With HSE06, we obtain for the (10-10) surface of Ti2PtAl3 (P63/mmc) (8.9 Å film) (remark: doubtful) a WF of 3.95 eV.